Crystal	Case	Theory	Remark	Result
extra H atom at an interstitial site near the amorphous HfO<sub>2</sub>/amorphous InGaZnO<sub>4</sub> interface	1.7 Å inside a-HfO<sub>2</sub> from interface 1, O coordination number 1 (q = +1) and 1 (q = -1)	DFT (r2SCAN)	one site in one model; one charge is only metastable; the H stays a proton, with its electrons on the stack's own atoms; the same calculation in HSE06 missed its lab check	transition level above valence band of amorphous InGaZnO4 (+1/-1) 2.49 eV
interstitial H near the interface of amorphous SiO<sub>2</sub> on amorphous InGaZnO<sub>4</sub> (model 2)	1.5 Å inside a-SiO<sub>2</sub> from interface 1, O coordination number 1 (q = +1) and 1 (q = -1)	TASK	one site in one model; one charge is only metastable; includes a wider rearrangement of the stack; the H stays a proton, with its electrons on the stack's own atoms; its depth differs with its charge; the same calculation in HSE06 missed its lab check	transition level above valence band of amorphous InGaZnO4 (+1/-1) 2.58 eV
O-deficient site (V_O) with added S close to the a-Al<sub>2</sub>O<sub>3</sub>/a-InGaZnO<sub>4</sub> interface	z = 0.6 Å into amorphous Al<sub>2</sub>O<sub>3</sub>, with z = 0 at interface 1	DFT (r2SCAN)	one site in one model; one charge is only metastable; includes a wider rearrangement of the stack; the same calculation in HSE06 missed its lab check	transition level above valence band of amorphous InGaZnO4 (+2/+1) 1.57 eV